Computed values

Task: estimate the DFT-HSE06 result for V_N near the Si3N4/Al0.25Ga0.75N interface on the polar faces of Al0.25Ga0.75N (3.7 Å into the amorphous Si3N4 from interface 2, the N face, (000-1), of Al0.25Ga0.75N against Si3N4, at a site bonded to 3 Si) (remark: one site in one model; one charge is only metastable; the glass itself may hold the carrier; this method missed its lab check).
Answer: +2/+1 CTL relative to the Al0.25Ga0.75N VBM 0.42 eV, thermodynamic transition level (+2/+1), energy below the conduction band edge of Al0.25Ga0.75N 3.30 eV, +2/+1 trap level above the valence band edge of amorphous Si3N4 -0.22 eV and trap level (+2/+1) below EC of a-Si3N4 4.66 eV